formula & space group & case & theory & remark & result \\
\hline
BiSbTe3 & R3m & at 8 GPa & DFT (LDA) & doubtful: it relaxed to a cell whose proportions differ from the given one's by over 8% & density of states within about 0.2 eV of the Fermi energy 0.365 states/eV per atom \\
rhombohedral SrFe$_2$ZrO$_6$ & R32 & - & DFT-PBEsol & - & cell length a 5.362 Å; c 12.78 Å; ρ$_{calc}$ 6.050 g/cc; average nearest-neighbor distance 1.985 Å \\